{"compound": "orthorhombic YSc3Ga2", "space_group": "Pmc21, No. 26", "method": "DFT-r2SCAN", "electrons per atom (filled shells, Ga 4p)": 2.9, "band centre from the Fermi level (filled shells, Ga 4p) [eV]": -1.51}
{"compound": "trigonal Cs3LaBi2O6", "space_group": "P-3m1, No. 164", "method": "r²SCAN+rVV10", "electrons per atom (filled shells, Cs 5p)": 5.9, "band centre from the valence band top (filled shells, Cs 5p) [eV]": -6.95, "electrons per atom (filled shells, La 5d)": 1.3, "band centre from the valence band top (filled shells, La 5d) [eV]": -2.10, "electrons per atom (filled shells, La 4f)": 0.3, "band centre from the valence band top (filled shells, La 4f) [eV]": -1.14}
{"compound": "RhAsS", "space_group": "Pca21", "method": "DFT-r2SCAN", "electrons per atom (filled shells, S 3p)": 4.4, "band centre from the valence band top (filled shells, S 3p) [eV]": -3.91}
{"compound": "tetragonal LaUZn2Sb2O2", "space_group": "P4mm, No. 99", "method": "DFT-r2SCAN", "electrons per atom (filled shells, La 5d)": 1.4, "band centre from the valence band top (filled shells, La 5d) [eV]": -5.05, "electrons per atom (filled shells, La 4f)": 0.2, "band centre from the valence band top (filled shells, La 4f) [eV]": -3.81, "electrons per atom (filled shells, U 6d)": 1.6, "band centre from the valence band top (filled shells, U 6d) [eV]": -5.06}
{"compound": "orthorhombic Sr3Pd3In", "space_group": "Cmcm, No. 63", "method": "DFT-r2SCAN", "electrons per atom (filled shells, Pd 4d)": 9.6, "band centre from the Fermi level (filled shells, Pd 4d) [eV]": -2.83, "electrons per atom (filled shells, In 5s)": 1.5, "band centre from the Fermi level (filled shells, In 5s) [eV]": -5.61, "electrons per atom (filled shells, In 5p)": 2.5, "band centre from the Fermi level (filled shells, In 5p) [eV]": -2.22}
{"compound": "Ti4Rh5Cu", "space_group": "P4/mmm", "method": "DFT-r2SCAN", "electrons per atom (filled shells, Ti 3d)": 2.7, "band centre from the Fermi level (filled shells, Ti 3d) [eV]": -2.94, "electrons per atom (filled shells, Rh 4d)": 8.3, "band centre from the Fermi level (filled shells, Rh 4d) [eV]": -3.42, "electrons per atom (filled shells, Cu 3d)": 9.7, "band centre from the Fermi level (filled shells, Cu 3d) [eV]": -2.65}
{"compound": "monoclinic Ce2NpHfN6", "space_group": "P21/c, No. 14", "method": "DFT-r2SCAN", "electrons per atom (filled shells, Ce 5d)": 1.7, "band centre from the valence band top (filled shells, Ce 5d) [eV]": -2.74, "electrons per atom (filled shells, Ce 4f)": 0.9, "band centre from the valence band top (filled shells, Ce 4f) [eV]": -1.27, "electrons per atom (filled shells, Np 6d)": 1.8, "band centre from the valence band top (filled shells, Np 6d) [eV]": -3.16}
{"compound": "hexagonal AgBe4SbO7", "space_group": "P63mc, No. 186", "method": "DFT-r2SCAN", "electrons per atom (filled shells, Ag 4d)": 9.9, "band centre from the valence band top (filled shells, Ag 4d) [eV]": -1.17, "electrons per atom (filled shells, Sb 5s)": 0.7, "band centre from the valence band top (filled shells, Sb 5s) [eV]": -8.93, "electrons per atom (filled shells, Sb 5p)": 1.1, "band centre from the valence band top (filled shells, Sb 5p) [eV]": -5.60}